DFT results

tetragonal Cu₈Sn [No. 139] by DFT-HSE06 → calculated bandgap 0.0 eV